Task: estimate the r2SCAN with semicore states result for an O atom (bonded to 3 Ga at 1.83 to 1.98 Å) in Ga-Zn-O in the amorphous phase (Ga:Zn at. ratio 2:1) (melt-quench model no. 8, without defects) (remark: such values missed their lab check; a learned potential made the glass).
Answer: oxygen-17 quadrupolar coupling C_Q 4.42 MHz

Q: What does RPBE give for an ordered substitutional alloy with Bi occupying 1/16 of the Cu sites in copper (Fm3̄m) (Cu₁₅Bi (neutral, Im-3m), loaded in tension along [110] with the transverse and shear stresses relaxed)?
A: The true tensile stress at 8.8% strain is 2.76 GPa and the true tensile stress at 10% strain is 2.32 GPa.

Q: What does HSE06 hybrid DFT give for antisite nitrogen on the oxygen sublattice adjacent to an aluminum-on-silicon substitution in sinoite (disilicon dinitride oxide) (charge 0, spin 1, about C1 symmetry, nucleus: N with 1 Si at 1.75 Å and 1 Al at 1.88 Å, part of the defect and with the most spin)?
A: The nitrogen-14 hyperfine interaction tensor eigenvalue closest to zero is -21.5 MHz, the ¹⁴N A-tensor eigenvalue of intermediate magnitude is 39.6 MHz, the largest-magnitude principal component of the nitrogen-14 hyperfine interaction is 40.8 MHz and the core contribution to A_iso(¹⁴N) is -40.4 MHz.

Task: estimate the DD-r2SCAN result for antisite silicon on the nitrogen sublattice adjacent to a boron-on-silicon substitution in β-silicon nitride (N site in a shell of 3 Si, mean radius 1.73 Å, charge states 0 and -1 with net moments of 0 μB and 1 μB respectively) (remark: the same atoms are lower as another defect; one charge is never the lowest (negative U); such values missed their lab check).
Answer: lattice relaxation energy in charge state 0, starting from the relaxed structure of charge state -1 1.12 eV, HR factor, q = 0, starting at the q = -1 geometry 21, effective phonon energy ħΩ in charge state 0, along the 0/-1 configuration coordinate 48 meV, lattice relaxation energy in charge state -1, starting from the relaxed structure of charge state 0 1.60 eV, HR factor, q = -1, starting at the q = 0 geometry 40 and effective phonon energy ħΩ in charge state -1, along the 0/-1 configuration coordinate 36 meV

Task: estimate the DFT (PBEsol) result for the band of the rock of CH3 bonded to Si (the highest in wavenumber of 4 such; one mode per cell) at the reacting site after the step O-H* + SiMe3Cl → O-SiMe2Cl* + CH4 on hydroxylated (101) face of α-cristobalite SiO₂ with 4.9 OH nm⁻² present as single silanols (supercell cross-section 1.6 nm²) (remark: not checked against measurements; the product may have lower forms).
Answer: per-cell infrared absorption intensity for light polarized normal to the surface 5.7 km/mol

Task: estimate the r2SCAN + T-matrix and Boltzmann transport result for a barium-on-gallium substitution in monoclinic gallium oxide (q = -1 defects at 1x10^20 cm^-3 on fourfold (tetrahedral) Ga sites, ignoring scattering from mobile carriers) (remark: this method missed its lab check on dopants that give free carriers).
Answer: average phonon-defect scattering rate at 1.5 THz due to the mass difference only 0.50 ns⁻¹, average phonon-defect scattering rate at 2 THz due to the mass difference only 2.5 ns⁻¹, average phonon-defect scattering rate at 3 THz due to the mass difference only 32 ns⁻¹, average phonon-defect scattering rate at 4 THz due to the mass difference only 33 ns⁻¹ and average phonon-defect scattering rate at 6 THz due to the mass difference only 20 ns⁻¹

Q: What does HSE06 on HSE06+D3(BJ) geometries give for an O atom (bonded to 4 Hf at 2.13 to 2.35 Å; 2.1 Å from the defect's centre; 6.3 Å into the amorphous HfO2 from the interface) at an O vacancy (charge +2; 4.2 Å into the amorphous HfO2 from the interface) in a stack of amorphous HfO2 on monolayer WSe2 (remark: one small model of the interface; atoms move off their sites)?
A: The IAO atomic charge of oxygen in the electronic ground state is -0.81 e.

Task: estimate the RPBE//rev-vdW-DF2 result for Mo(N(CH₃)₂)4 on Mo(110) with 14.3 Al atoms per nm² preadsorbed (cell cross-section 1.75 nm^2) (remark: the same calculation in rev-vdW-DF2 missed its lab check on clean surfaces; an adsorbed state may be short-lived; it binds differently on the clean surface).
Answer: adsorption energy relative to that on the clean surface (positive = destabilized) 0.28 eV

Q: What does optB86b-vdW on r2SCAN geometries give for Snᵢ diffusion in hexagonal niobium disilicide (P6₂22) (remark: not checked against measurements)?
A: The migration energy along [001] is 2.15 eV, the 3D migration barrier is 2.47 eV and the formation energy of the highest transition state for Sn migration, referenced to bulk Sn is 6.54 eV.

Task: estimate the r2SCAN ΔSCF on HSE06 geometries result for a Zr atom (bonded to 6 O at 1.94 to 2.64 Å; 4.2 Å from the defect's centre; 4.7 Å into the amorphous Hf0.5Zr0.5O2 from the SiO2/Hf0.5Zr0.5O2 interface nearest the channel's upper face) at interstitial H (charge +1; 1.4 Å into the amorphous Hf0.5Zr0.5O2 from the SiO2/Hf0.5Zr0.5O2 interface nearest the channel's lower face) in a stack of Hf₀.₅Zr₀.₅O₂ on Si(001) with an interfacial SiO₂ layer (remark: atoms' shifts narrowly missed their lab check; one small model of the interface; without the defect, a final state kept from drawing electrons into an empty level; a final state kept from drawing electrons into an empty level).
Answer: Zr 3d core-level shift (CLS) referenced to the same atom in the defect-free cell -0.22 eV

Task: estimate the RPBE-D3//r2SCAN+rVV10 result for ZrCl₄ on an unpassivated rutile GeO₂(110) surface (molecularly adsorbed at 0.93 per nm²) (remark: not checked against measurements; depends on the slab's thickness).
Answer: adsorption energy (negative if bound) -1.64 eV

Q: What does RPBE give for Nb_5 adsorbed on pristine β-Mo₂N(001) (minimum-energy configuration found, non-reacted with the surface) (remark: the same calculation in r2SCAN+rVV10 missed its lab check; rests on an intact structure that is metastable against reacting with the surface)?
A: The dissociation energy into adsorbed 3-atom and 2-atom clusters is 1.87 eV.

Task: estimate the PBEsol on r2SCAN geometries result for Y on Ti's site in TiSi2 (Cmcm) (rich limits set by the pure elements or spontaneous vacancies, ignoring other compounds) (remark: not checked against measurements).
Answer: heat of solution of bulk yttrium at the Ti-rich limit 1.21 eV and heat of solution of bulk yttrium at the Si-rich limit -0.81 eV

Q: What does HSE06 hybrid DFT give for antisite gallium on the phosphorus sublattice in gallium phosphide (net magnetization 1 μB (q = -1), 0 μB (q = -2))?
A: The configuration coordinate displacement ΔQ for the -1/-2 transition is 2.19 amu^½ Å and the largest atomic displacement between the -1 and -2 charge states is 0.11 Å.

Task: estimate the r2SCAN with semicore states result for a Zn atom (bonded to 4 O at 1.92 to 2.09 Å) in Ga-Zn-O in the amorphous phase (Ga:Zn at. ratio 1:1) (melt-quench model no. 6, without defects) (remark: such values missed their lab check; a learned potential made the glass).
Answer: ⁶⁷Zn C_Q 21.7 MHz

Task: estimate the r2SCAN meta-GGA result for an O atom (bonded to 3 Ga; 2.80 Å from the defect) at an O vacancy holding two H (charge 0; as two H on metals; the missing O was bonded to 3 Ga and 1 Zn; nearest metals Ga at 1.7 Å, Ga at 2.0 Å, Ga at 2.4 Å, Zn at 2.7 Å and Ga at 3.5 Å) in a-In–Ga–Zn–O with cation ratio In:Ga:Zn = 1:4:1 (remark: not checked against measurements; a learned potential made the glass; with the core hole its sign may differ).
Answer: O 1s BE shift (initial state only) vs. mean O BE of the defect-free film -0.23 eV and initial-state ΔBE(O 1s) vs. the same atom without the defect 0.13 eV

Q: What does optB86b-vdW on r2SCAN geometries give for a niobium-on-rhodium substitution in orthorhombic rhodium silicide (Pnma) (rich limits from the elemental reference phases or the onset of spontaneous vacancy formation, neglecting secondary compound phases) (remark: not checked against measurements; may not be converged with the cell's size)?
A: The heat of solution of bulk niobium at the Rh-rich limit is 1.83 eV and the heat of solution of bulk niobium at the Si-rich limit is 0.26 eV.

Q: What does DFT-LDA give for Ti-site co-substituted BaTiO₃ perovskite (1 In + 1 Nb, 8-f.u. cell) (most stable configuration found, fully relaxed, monoclinic Cm, pseudocubic a ≤ b ≤ c) (remark: the same calculation in r2SCAN+rVV10 missed its lab check; the cell is polar, so this may be a frozen ferroelectric's response)?
A: The ω_soft (E ∥ a) is 110 1/cm, the soft-mode frequency ω_s in the b direction is 110 1/cm, the soft phonon frequency for polarization along c is 168 1/cm, the fraction of the a-axis ionic permittivity due to the soft mode is 0.15, the soft-mode fraction of the ionic dielectric constant along b is 0.15 and the ratio of the soft-mode dielectric strength to the ionic permittivity along c is 0.20.

Task: estimate the HSE06 on r2SCAN geometries result for an In atom (bonded to 6 O; 3.54 Å from the defect) at interstitial H (charge -1; as H on metal; nearest metals Zn at 1.6 Å, Ga at 1.7 Å, Ga at 3.5 Å, In at 3.5 Å and In at 3.6 Å) in a-In–Ga–Zn–O with cation ratio In:Ga:Zn = 1:1:2 (remark: such values missed their lab check, which had only other elements; a learned potential made the glass; usually not the lowest form at this charge).
Answer: ¹¹⁵In NQCC (C_Q) 272 MHz

Task: estimate the r2SCAN+rVV10 on rev-vdW-DF2 geometries result for an ordered monolayer of the phosphonic acid C10H6F17O3P (R-PO(OH)2 → RPO3H* + H*, R = 1H,1H,2H,2H-perfluorodecyl, H* on a surface anion) on clean alpha-Al₂O₃ (11̄02) (grafting density 2.05 molecules/nm², 1 per simulation cell) (remark: not checked against measurements).
Answer: SAM formation energy per molecule vs the unfunctionalized surface and gas-phase precursor (negative if exothermic) -5.05 eV

Task: estimate the DFT (PBEsol) result for wurtzite GaN with Li on 12.5% of the cation sites and Si on 25% of the cation sites (stress-free, one quasi-random Ga30Si12Li6N48 cell, uniform polarization reversal through the layered hexagonal structure) (remark: the same calculation in r2SCAN+rVV10 missed its lab check; real films switch at far lower fields).
Answer: forward-switching intrinsic E_c, from the steepest gradient of the energy–polarization path 40.8 MV/cm and intrinsic switching field from the maximum slope of the energy path, backward 46.7 MV/cm

Q: What does HISS give for a ruthenium-on-cadmium substitution in cadmium telluride (spin magnetic moments of 3 and 4 μB in charge states +1 and 0, respectively, metastable in charge state +1) (remark: a lower electronic state was found; one charge would lose its carrier to a band; this method missed its lab check)?
A: The donor level (0/+1) above E_v is -0.03 eV and the donor level (0/+1) below E_c is 1.87 eV.

Task: estimate the r2SCAN+rVV10 result for the etch step HBr(g) → Br (on 1 Ti) + H (on 1 O), with the surface's Ti-O parted (HBr splitting its H-Br bond, starting over Ti and O) on bare TiO₂ anatase (001) (1.28 nm^2 surface supercell) (remark: not checked against measurements; no saddle was found; the surface is metastable, as it has a lower form).
Answer: E_a from the initial state of the path 0.00 eV

Task: estimate the binary-encounter-Bethe (BEB) theory on Hartree-Fock orbitals with an ωB97M-V threshold result for gaseous TeH(OMe) (name: hydrido(methoxo)tellurium) (remark: this method missed its lab check).
Answer: maximum total electron-impact ionization cross section 9.45 Å²

Q: What does r2SCAN+rVV10 give for the reaction Cd* + TMEDA(g) → Cd(TMEDA)* (TMEDA = tetramethylethylenediamine) at a top Cd atom (originally bonded to 7 F) on CdF₂ surface with (111) orientation (1.50 nm^2 surface supercell) (remark: not checked against measurements)?
A: The ΔE of ligand uptake is -1.58 eV.

Q: What does DFT (PBEsol) give for Ta randomly substituted for W in cubic tungsten (Im3̄m) (c = 6.0/100 per lattice site)?
A: The density is 19.5 g/cm3 and the (V − V_perfect)/V_perfect at equal number of lattice sites (uncertainty ≥ 0.5 pp) is 0.5 %.

Task: estimate the rev-vdW-DF2 result for the reaction Si2H6* → 2 SiH3* on Rh(111) precovered with 2.5 Me-amd per nm² (1.57 nm² cell, Me-amd: N,N'-dimethylacetamidinate) (remark: this method missed its lab check on clean surfaces' barriers; it may split as it lands; the path may rise further; only an estimate, as no saddle converged; further bonds break past the saddle).
Answer: intrinsic activation energy of the surface step, from the adsorbed reactant 0.04 eV

Q: What does r2SCAN+rVV10 give for a bilayer of GaSe-type Ga2SSe (S-Ga-Ga-Se from the bottom) in AbbA CaaC stacking (sites lettered from the bottom, anions in capitals) (remark: not checked against measurements)?
A: The valence-band maximum (VBM) energy referenced to the upper vacuum level, at a fraction 0.17 of the path from Γ to K is -5.730 eV, the layer-projected weight of the valence band maximum (VBM) on layer 1 from the bottom is 65 %, the layer-projected weight of the valence band maximum (VBM) on layer 2 from the bottom is 35 %, the CBM at M vs. vacuum (top surface) is -3.601 eV, the contribution of layer 1 from the bottom to the conduction band minimum is 11 % and the contribution of layer 2 from the bottom to the conduction band minimum is 89 %.

Q: What does rev-vdW-DF2 give for the reaction SiH3Cl* → SiH2Cl* + H* on Ni/Si-terminated NiSi(111) precovered with 2.6 PF3 per nm² (1.16 nm² cell) (remark: this method missed its lab check on clean surfaces' barriers; an adsorbed state may be short-lived)?
A: The intrinsic activation energy of the surface step, from the adsorbed reactant is 0.49 eV.

Q: What does HSE06-D3(BJ)//r2SCAN+rVV10 give for the etch step (*Si)2(*SiF)SiF + F(g) → (*Si)2SiF2 + *SiF• (F• breaking the Si-Si dimer bond) on Si(100)-(2×1), with one F on each dimer atom (1.18 nm² cell) (remark: not checked against measurements)?
A: The ΔE_rxn (separated reactants → product) is -3.84 eV.

Task: estimate the HSE06 hybrid DFT result for a zirconium-on-aluminum substitution adjacent to a sulfur-on-nitrogen substitution in aluminum nitride (ground-state configuration in each charge state) (remark: not checked against measurements).
Answer: acceptor level (-1/0) above E_v 5.54 eV, ∂(ε(0/-1) − E_VBM)/∂P 5 meV/GPa and ∂(E_CBM − ε(0/-1))/∂P 39 meV/GPa

Task: estimate the r2SCAN meta-GGA result for an O atom (bonded to 1 In and 2 Ga; 3.06 Å from the defect) at interstitial H (charge +1; as a hydroxyl; nearest metals Ga at 2.4 Å, Ga at 2.5 Å, In at 2.6 Å, Ga at 2.9 Å and In at 3.3 Å) in In-Ga-O in the amorphous phase (In:Ga at. ratio 1:2) (remark: such values missed their lab check; a learned potential made the glass; includes a lasting rearrangement of the glass).
Answer: oxygen-17 quadrupolar coupling C_Q 4.27 MHz and electric field gradient asymmetry parameter 0.34